{"compound": "CaGeC2O6", "space_group": "R-3", "method": "MACE-MPA-0 (machine-learned potential)", "compression modulus [GPa]": 73}
{"compound": "Ag2TiCl6", "space_group": "R-3", "system": "cell parameters taken from Ag2ZrCl6", "method": "r²SCAN+D3(BJ)", "compression modulus [GPa]": 14}
{"compound": "YSc5AlN7", "space_group": "R3m", "method": "SevenNet-l3i5 (machine-learned potential)", "compression modulus [GPa]": 188}
{"compound": "Ti2Co2Ag", "space_group": "P4/mbm", "system": "cell parameters taken from Hf2Co2Ag", "method": "PET-OMat-S (machine-learned potential)", "compression modulus [GPa]": 73}
{"compound": "Mo3Rh", "space_group": "Pm-3n", "method": "PET-OMat-S (machine-learned potential)", "compression modulus [GPa]": 244}
{"compound": "Pt3Mn4", "space_group": "R3", "method": "PBEsol", "remark": "not the ground state", "compression modulus [GPa]": 149}
{"compound": "C8H10INO", "space_group": "P-1", "method": "SevenNet-0+D3(BJ) (machine-learned potential)", "compression modulus [GPa]": 14}
{"compound": "MgCdZnSe3", "space_group": "P6_3mc", "system": "pressure: 6 GPa", "method": "PBEsol", "compression modulus [GPa]": 79}
{"compound": "CdMg4S2Se3", "space_group": "I-4m2", "method": "PET-OMat-S (machine-learned potential)", "compression modulus [GPa]": 48}
{"compound": "NiAuSn8", "space_group": "C222", "method": "PBEsol", "compression modulus [GPa]": 67}
{"compound": "ordered PbS0.625Se0.375", "space_group": "Cm", "system": "Cm ordered phase, 42% dissimilar pairs", "method": "PET-OMat-S (machine-learned potential)", "compression modulus [GPa]": 48}
{"compound": "Ga6C3N2", "space_group": "R-3m", "method": "MACE-MPA-0 (machine-learned potential)", "compression modulus [GPa]": 139}
{"compound": "Ga7As6Sb", "space_group": "R3m", "method": "SevenNet-0 (machine-learned potential)", "compression modulus [GPa]": 54}
{"compound": "SrAg3", "space_group": "P63/mmc", "method": "PBEsol", "compression modulus [GPa]": 44}
{"compound": "PuMg2", "space_group": "Fd-3m", "method": "PBEsol", "compression modulus [GPa]": 38}
{"compound": "TaCoTe5", "space_group": "Cmcm", "method": "rVV10", "compression modulus [GPa]": 40}